Compound  Case  Theory  Remark  Result
two-HF pathway for Si–Ge cleavage in the SiH₂(GeH₃)-GeH₃ model of SiGe in aqueous solution  3 additional explicit water molecules, 1 M preassociated etchant, direct pathway without adduct formation  ωB97M-V/SMD//B3LYP-D4  this method missed its lab check; the change with temperature is unreliable; ωB97M-V's barriers for Ge and SiGe are far above those from measured etch rates  overall free-energy barrier ΔG‡ (80 °C, largest climb from the reactants or any earlier minimum) 116.0 kJ/mol; common logarithm of the transition-state theory (TST) rate per bond per second with 1 molar pre-associated etchant at 80 °C -4.3
HF₂⁻-mediated Ti–O bond cleavage in the Ti(OH)₃-OSi(OH)₃ cluster model of titanium silicate in aqueous solution  3 additional explicit water molecules, 1 M etchant, pathway in which the metal first binds the incoming group  ωB97M-V/SMD//B3LYP-D4  this method missed its lab check; the change with temperature is unreliable; the metal has fewer neighbors than in many solids, so may react far more easily than its film; the metal may hold too few waters; ωB97M-V's barriers on metals are below measured ones; forms with a further bridge, which can be much lower, were left out  overall free-energy barrier ΔG‡ (80 °C, largest climb from the reactants or any earlier minimum) 57.1 kJ/mol; log10 of the per-bond transition state theory rate in s⁻¹ at 80 °C in 1 M etchant 4.4
borosilicate glass (BSG) wet-etch step in which aqueous OH⁻ cleaves the B–O bond of the model cluster [B(OH)₃-OSiH₃]⁻  3 additional explicit water molecules, 1 M etchant, dissociative pathway  ωB97M-V/SMD//B3LYP-D4  this method missed its lab check; the change with temperature is unreliable; continuum solvation is poor at so high a charge  overall free-energy barrier ΔG‡ (80 °C, largest climb from the reactants or any earlier minimum) 69.4 kJ/mol; log10 of the per-bond transition state theory rate in s⁻¹ at 80 °C in 1 M etchant 2.6
aqueous oxidation of the Si-H bond of Si(OSiH3)(SiH3)(OH)-H (a cluster model of silicon with oxygen) by peracetic acid  3 additional explicit water molecules, 1 M etchant, stepwise oxidation  ωB97M-V/SMD//B3LYP-D4  this method missed its lab check; the change with temperature is unreliable  overall free-energy barrier ΔG‡ (80 °C, largest climb from the reactants or any earlier minimum) 107.9 kJ/mol; log10 of the per-bond transition state theory rate in s⁻¹ at 80 °C in 1 M etchant -3.1
aqueous cleavage of the Hf-O bond of Hf(OH)3-OTi(OH)3 (a cluster model of doped or mixed HfO2) by HF  3 additional explicit water molecules, 1 M etchant, pathway in which the metal first binds the incoming group  ωB97M-V/SMD//B3LYP-D4  this method missed its lab check; the change with temperature is unreliable; the metal has fewer neighbors than in many solids, so may react far more easily than its film; the metal may hold too few waters; ωB97M-V's barriers on metals are below measured ones; forms with a further bridge, which can be much lower, were left out  overall free-energy barrier ΔG‡ (80 °C, largest climb from the reactants or any earlier minimum) 70.9 kJ/mol; log10 of the per-bond transition state theory rate in s⁻¹ at 80 °C in 1 M etchant 2.4
aqueous oxidation of the Si-C bond of Si(OH)3-CH3 (a cluster model of a low-k organosilicate) by HO2⁻  3 additional explicit water molecules, 1 M etchant, stepwise oxidation  ωB97M-V/SMD//B3LYP-D4  this method missed its lab check; the change with temperature is unreliable; probably too high, as this functional overestimates saddles with a long O-O bond  overall free-energy barrier ΔG‡ (80 °C, largest climb from the reactants or any earlier minimum) 130.5 kJ/mol; log10 of the per-bond transition state theory rate in s⁻¹ at 80 °C in 1 M etchant -6.4
the aqueous cleavage of the Ga-O bond of GaF2(H2O)-OGa(OH)2(H2O) (a cluster model of Ga2O3) by H2O2 (keeping its O-O bond)  3 further explicit waters, etchant at 1 mol/L, a path on which the metal first binds the new group  ωB97M-V/SMD//B3LYP-D4  this method missed its lab check; the change with temperature is unreliable; the metal has fewer neighbors than in many solids, so may react far more easily than its film; the metal may hold too few waters; ωB97M-V's barriers on metals are below measured ones; forms with a further bridge, which can be much lower, were left out  overall free-energy barrier ΔG‡ (80 °C, largest climb from the reactants or any earlier minimum) 50.3 kJ/mol; log10 of the per-bond transition state theory rate in s⁻¹ at 80 °C in 1 M etchant 5.4
H2NCH2CH2NH2-assisted aqueous reaction Si(NHSiH₃)₂(OH)-NHSiH₃ + H2O (Si–N cleavage, silicon nitride cluster model)  3 extra explicit H2O, [etchant] = 1 M, associative pathway  ωB97M-V/SMD//B3LYP-D4  this method missed its lab check; the change with temperature is unreliable; ωB97M-V's Si-N barriers are far below those from measured etch rates  overall free-energy barrier ΔG‡ (80 °C, largest climb from the reactants or any earlier minimum) 76.0 kJ/mol; log10 of the per-bond transition state theory rate in s⁻¹ at 80 °C in 1 M etchant 1.6
wet chemical oxidation of the Ge-Si bond in SiGe (cluster model GeH(SiH₃)F-SiH₃) by aqueous H₂O₂  3 additional explicit water molecules, 1 M etchant, stepwise oxidation  ωB97M-V/SMD//B3LYP-D4  this method missed its lab check; the change with temperature is unreliable; ωB97M-V's barriers for Ge and SiGe are far above those from measured etch rates  overall free-energy barrier ΔG‡ (80 °C, largest climb from the reactants or any earlier minimum) 110.3 kJ/mol; log10 of the per-bond transition state theory rate in s⁻¹ at 80 °C in 1 M etchant -3.4
wet-etch step in which aqueous F⁻ breaks the Ti-N bond of TiF₃-NH₂ (a surface cluster model of surface-oxidized titanium nitride)  3 additional explicit water molecules, 1 M etchant, pathway in which the metal first binds the incoming group  ωB97M-V/SMD//B3LYP-D4  this method missed its lab check; the change with temperature is unreliable; the metal has fewer neighbors than in many solids, so may react far more easily than its film; the metal may hold too few waters; ωB97M-V's barriers on metals are below measured ones  overall free-energy barrier ΔG‡ (80 °C, largest climb from the reactants or any earlier minimum) 40.9 kJ/mol; log10 of the per-bond transition state theory rate in s⁻¹ at 80 °C in 1 M etchant 6.8
OH⁻-mediated Hf–O bond cleavage in the HfF₃-OSi(OH)₃ cluster model of hafnium silicate in aqueous solution  hydrolysis in 1 M etchant with 3 extra explicit solvent waters  ωB97M-V/SMD//B3LYP-D4  this method missed its lab check; the change with temperature is unreliable; rough, as its top isn't a saddle; the metal has fewer neighbors than in many solids, so may react far more easily than its film; the metal may hold too few waters; ωB97M-V's barriers on metals are below measured ones; forms with a further bridge, which can be much lower, were left out  overall free-energy barrier ΔG‡ (80 °C, largest climb from the reactants or any earlier minimum) 56.7 kJ/mol; log10 of the per-bond transition state theory rate in s⁻¹ at 80 °C in 1 M etchant 4.5
Si–N bond cleavage in the silicon nitride cluster model Si(NH₂)₃-NH₂ by HF with HCl in aqueous solution  with 3 extra water molecules treated explicitly, 1 mol L⁻¹ preassembled etchant, via an associative pathway  ωB97M-V/SMD//B3LYP-D4  this method missed its lab check; the change with temperature is unreliable; ωB97M-V's Si-N barriers are far below those from measured etch rates  overall free-energy barrier ΔG‡ (80 °C, largest climb from the reactants or any earlier minimum) 39.4 kJ/mol; common logarithm of the transition-state theory (TST) rate per bond per second with 1 molar pre-associated etchant at 80 °C 7.0
HF₂⁻ pathway for Si–N cleavage of the SiO_xN_y model cluster Si(OSiH₃)₂(NH₂)-NHSiH₃ in water  3 extra explicit H2O, [etchant] = 1 M, associative pathway  ωB97M-V/SMD//B3LYP-D4  this method missed its lab check; the change with temperature is unreliable; probably overstates the barrier, as another protonated group would leave first; ωB97M-V's Si-N barriers are far below those from measured etch rates  overall free-energy barrier ΔG‡ (80 °C, largest climb from the reactants or any earlier minimum) 51.2 kJ/mol; log10 of the per-bond transition state theory rate in s⁻¹ at 80 °C in 1 M etchant 5.3
aqueous-phase scission of the Si-C linkage by HF₂⁻ in the Si(OH)₂F-CH₃ cluster representing an organosilicate low-κ dielectric  3 more waters included explicitly, 1 mol dm⁻³ etchant, proceeds directly with no adduct  ωB97M-V/SMD//B3LYP-D4  this method missed its lab check; the change with temperature is unreliable  overall free-energy barrier ΔG‡ (80 °C, largest climb from the reactants or any earlier minimum) 153.4 kJ/mol; log10 of the per-bond transition state theory rate in s⁻¹ at 80 °C in 1 M etchant -9.8
aqueous cleavage of the In-O bond of In(OH)2(H2O)-OSn(OH)3 (a cluster model of an oxide of In, Ga, Zn or Sn, such as IGZO or ITO) by oxalic acid  3 additional explicit water molecules, 1 M etchant, pathway in which the metal first binds the incoming group  ωB97M-V/SMD//B3LYP-D4  this method missed its lab check; the change with temperature is unreliable; the metal has fewer neighbors than in many solids, so may react far more easily than its film; the metal may hold too few waters; ωB97M-V's barriers on metals are below measured ones; forms with a further bridge, which can be much lower, were left out  overall free-energy barrier ΔG‡ (80 °C, largest climb from the reactants or any earlier minimum) 55.4 kJ/mol; log10 of the per-bond transition state theory rate in s⁻¹ at 80 °C in 1 M etchant 4.7
cleavage by aqueous HF of the Si–O bond in the PSG cluster model SiF₃-OPO(OH)₂  3 extra explicit H2O, [etchant] = 1 M, associative pathway  ωB97M-V/SMD//B3LYP-D4  this method missed its lab check; the change with temperature is unreliable  overall free-energy barrier ΔG‡ (80 °C, largest climb from the reactants or any earlier minimum) 39.9 kJ/mol; log10 of the per-bond transition state theory rate in s⁻¹ at 80 °C in 1 M etchant 7.0
HF/HCl-induced Si–O scission in Si(OSiH₃)₃-OH (a cluster mimicking SiO₂) in aqueous medium  with 3 extra water molecules treated explicitly, 1 mol L⁻¹ preassembled etchant, via an associative pathway  ωB97M-V/SMD//B3LYP-D4  this method missed its lab check; the change with temperature is unreliable  overall free-energy barrier ΔG‡ (80 °C, largest climb from the reactants or any earlier minimum) 75.5 kJ/mol; common logarithm of the transition-state theory (TST) rate per bond per second with 1 molar pre-associated etchant at 80 °C 1.7
Ge–Ge bond-breaking reaction of N(CH₃)₄⁺/OH⁻ with Ge(GeH₃)(OH)₂-GeH₃, a cluster model for germanium, in water  with 3 extra water molecules treated explicitly, 1 mol L⁻¹ preassembled etchant, via an associative pathway  ωB97M-V/SMD//B3LYP-D4  this method missed its lab check; the change with temperature is unreliable; ωB97M-V's barriers for Ge and SiGe are far above those from measured etch rates  overall free-energy barrier ΔG‡ (80 °C, largest climb from the reactants or any earlier minimum) 74.5 kJ/mol; common logarithm of the transition-state theory (TST) rate per bond per second with 1 molar pre-associated etchant at 80 °C 1.9